## FeAu7 [I4/mmm, no. 139]
HSE12s results
total magnetic moment per atom: 0.00 μ_B/atom

## TiCr2TaC2 [P6_3/mmc, no. 194]
HSEsol results
remark: doubtful: the cells may be in different spin or electronic states, so their differences needn't come from the stated change
mean density of states in a window of roughly ±0.4 eV centred on EF: 0.540 states/eV per atom

## guanajuatite (Bi2Se3), ε_[010] = -1.5%, uniaxial
PET-OMat-S (machine-learned potential) results
E_strain: 1.007 meV/atom
axial stress under uniaxial loading (tensile positive): -0.732 GPa

## Sr3Cd2P4 [C2/m, no. 12]
DFT-LDA results
lowest zone-centre optic mode frequency (negative when imaginary): 83.42 cm^-1

## ZnIn2GeO6 [R3, no. 146], ε_[0001] = -0.8%, uniaxial
DFT (PBEsol) results
E_strain: 0.531 meV/atom
axial stress under uniaxial loading (tensile positive): -1.343 GPa

## Na3VTe4 [P-43m, no. 215]
r2SCAN meta-GGA results
effective mass of electrons: 2.74 m_e

## Ca2NiSi3 [P-62m, no. 189]
r2SCAN meta-GGA results
ΔHf: -0.52 eV per atom

## SnCu2Zn3O6 [P31m, no. 157]
r2SCAN meta-GGA results
cell volume per atom: 12.5 Å³/atom

## Ag3Pd3Sn2 [R3m, no. 160]
MACE-MPA-0 (machine-learned potential) results
cell volume per atom: 17.8 Å³/atom

## CaOF [C2/m, no. 12], (001) in-plane biaxial strain of +1.2%
r2SCAN meta-GGA results
E_strain: 1.703 meV/atom
average of the two in-plane principal stresses (tension taken as positive): 1.715 GPa

## Mn3FeCo2Ni6 [Pmm2, no. 25]
DFT (PBEsol) results
cell volume per atom: 10.7 Å³/atom

## Sr2YBiO2Te3 [Cm, no. 8]
DFT (PBEsol) results
cell volume per atom: 27.0 Å³/atom